## triclinic Pt3Ge2Si2 in P-1, no. 2, In on the Ge site, 1 of 10 replaced
r²SCAN results
lattice constant a: 3.792 Å
lattice constant b: 5.145 Å
lattice constant c: 6.456 Å
mean distance from the doped site to its 5 nearest neighbours: 2.663 Å
change in volume per atom: 1.051 %

## cubic Mn23C6 in Fm-3m, no. 225, N on the C site, 1 of 6 replaced
PBEsol results
remark: doubtful
lattice constant a: 10.24 Å
mean distance from the doped site to its 8 nearest neighbours: 2.026 Å
change in volume per atom: -0.029 %